First-principles data

1. Y4RuIr2 (R-3m), (10-11) surface, 8.1 Å film: GGA-PBEsol surface energy 1.46 J/m²
2. YBiCl6 (#5): optB88-vdW calculated widest gap near the Fermi level 4.094 eV, calculated gap between filled and empty levels 4.094 eV
3. Rh2NiAl (#123), Al-site Fe, substitution level 1/8: GGA-PBEsol density of states within about 0.4 eV of the Fermi level 1.018 states/eV per atom, spin polarisation near the Fermi level -2.18 %, net spin moment of the cell 4.529 μB, largest spin moment on one atom 3.165 μB
4. BaAlSnH (#156), (11-20) slab, 6.9 Å thick film: GGA-PBEsol surface energy 0.84 J/m²
5. MgPtAs (#216), (110) slab, 12.8 Å thick film: LDA density of states within about 0.2 eV of the Fermi level 0.429 states/eV per atom
6. MnCo2Ge (#123), neutral antisite Co on the Ge sublattice, periodic cell with 32 atoms: PBEsol+DMFT largest lasting moment of a d shell in the paramagnet 3.410 μB, largest instantaneous moment of a d shell 3.588 μB
7. Np2Pt2In (#127), (100) slab, 11.4 Å thick film: GGA-PBEsol mean distance to the nearest neighbour 2.827 Å, distance between the film's outermost nuclei 9.921 Å, shortest distance between two atoms 2.796 Å
8. Fe8Ga (I4/mmm), (110) surface, 11.9 Å film: r²SCAN calculated band gap 0.00 eV